When MgCdTe2 (P3m1) (at 8 GPa) is calculated with optB88-vdW, the mean atomic volume is 30.3 Å³/atom.
When PtNi5Si3 (Amm2) (+2.4% biaxial strain in the (001) plane, other dimensions held) is calculated with DFT (PBEsol), the electronic density of states near the Fermi level (within about 0.2 eV) is 0.280 states/eV per atom, the E(ε) − E(0) is 17.30 meV/atom and the mean in-plane stress σ∥ (positive = tensile) is 9.605 GPa.